Crystal, Symmetry, Functional, Remark, Result
Ag₂CdSiTeS₃, Cm, r²SCAN + spin-orbit coupling, "The undoped crystal's own electrons and holes change the coefficient by 10 μV/K or more up to 10¹⁸ per cm³ at 900 K, and the second set's often at heavier doping and lower temperature too. Those values hang on the gap, and on giving electrons and holes the same relaxation time. r2SCAN usually makes a gap too narrow. HSE06 gives these bands a gap of 1.49 eV", "undoped Seebeck coefficient (best conducting, 600 K) -219 μV/K; undoped Seebeck coefficient (best conducting, 900 K) -134 μV/K; undoped Seebeck coefficient (second, 600 K) -710 μV/K; undoped Seebeck coefficient (second, 900 K) -486 μV/K; undoped Seebeck coefficient (third, 600 K) -650 μV/K; undoped Seebeck coefficient (third, 900 K) -458 μV/K"
ZnMnCr₂F₈, C2/m, r²SCAN+U, -, isochoric specific heat at 298 K 0.687 J/(g K)
BaAg₂SnSe₂S₂, C2, r²SCAN+rVV10, -, vibrational free energy (50 K) 24 meV/atom; vibrational free energy (100 K) 16 meV/atom; vibrational free energy (200 K) -11 meV/atom; vibrational free energy (298 K) -50 meV/atom; vibrational free energy (600 K) -212 meV/atom; vibrational free energy (1000 K) -486 meV/atom
LaInSe₂, Amm2, HSE06 + spin-orbit coupling, -, "undoped conductivity over relaxation time (a, 300 K) 0.0056 ×10¹⁸ per Ω m s; undoped conductivity over relaxation time (a, 600 K) 0.34 ×10¹⁸ per Ω m s; undoped conductivity over relaxation time (a, 900 K) 1.7 ×10¹⁸ per Ω m s; undoped conductivity over relaxation time (b, 300 K) 0.0048 ×10¹⁸ per Ω m s; undoped conductivity over relaxation time (b, 600 K) 0.30 ×10¹⁸ per Ω m s; undoped conductivity over relaxation time (b, 900 K) 1.5 ×10¹⁸ per Ω m s"